A C_{Al}-v_{Al} pair in α-Al2O3 (R-3c) (in its lowest form at each charge) was studied in DD-r²SCAN (remark: the spin is unsure; not checked against measurements), where its defect relaxation volume for q = 0 equals 4.9 Å^3.